In3Ga4AlSe8 (P3m1) by r2SCAN+D3(BJ) (remark: doubtful: it includes the strain energy of another functional's geometry) => E_form -0.68 eV/atom
CsNa3O2 (C2/m, #12) by MACE-MPA-0 (machine-learned potential) => E_form -1.20 eV/atom
InGaZnO4 (R3m, #160) by r2SCAN meta-GGA => E_form -1.88 eV/atom
TiWCN (P3m1, #156) by MACE-MPA-0 (machine-learned potential) => E_form -0.62 eV/atom
GeSb2Te4 (R3m, #160) by r2SCAN+rVV10 => E_form -0.10 eV/atom [experiment: GeSb2Te4 (phase not stated): formation enthalpy -92 kJ/mol, or -0.136 eV/atom]
2H-SnS2 (P-3m1) by PET-OMat-S+D3(BJ) (machine-learned potential) => E_form -0.55 eV/atom [experiment: formation enthalpy -167 kJ/mol (298 K)]
spinel MgRh2O4 (Fd-3m, #227) by r2SCAN meta-GGA (remark: doubtful: it includes the strain energy of another functional's geometry) => E_form -1.42 eV/atom
InGa2P2As (P3m1, #156) by r2SCAN meta-GGA (remark: doubtful: it includes the strain energy of another functional's geometry) => E_form -0.43 eV/atom
Cd2Zn6SeS5Te2 (Cmm2, #35) by DFT (PBE) => E_form -0.63 eV/atom
NbAsP (C2/m) by r2SCAN meta-GGA => E_form -0.69 eV/atom
CdSn2O3 (Cm, #8) by DFT (PBEsol) (remark: doubtful: it includes the strain energy of another functional's geometry) => E_form -1.22 eV/atom
RuRh2CoAl4 (P4mm) by DFT (PBEsol) => E_form -0.87 eV/atom